Simulation summary

formula & case & method & remark & Zn 2p core-level shift (CLS) from the mean Zn binding energy in the pristine film [eV] \\
\hline
low-density amorphous structure of InGaZnO4 at 4.75 grams per cubic centimetre & Zn atom (with a share of the trapped electrons; neighbours O at 2.00, 2.00 and 2.40 Å; nearest metal In at 2.61 Å; 3.88 Å from the defect) at interstitial H (charge -1; as a hydroxyl; nearest metals Zn at 2.3 Å, Ga at 2.3 Å, In at 2.6 Å, In at 2.8 Å and In at 2.8 Å) & LAK ΔSCF on r2SCAN geometries & not checked against measurements; a learned potential made the glass; it may ionize in a larger cell; metals trap two of the electrons, and in HSE06 such forms are almost never as stable as charge +1; includes a lasting rearrangement of the glass; without the cell's charged background, about 0.2 eV higher per unit of positive charge & 0.03 \\